DFT results

r2SCAN meta-GGA gives AlO6SbZr in P42nm (remark: without LO-TO splitting) a highest phonon wavenumber at q = 0 (without LO–TO splitting) of 815 cm⁻¹.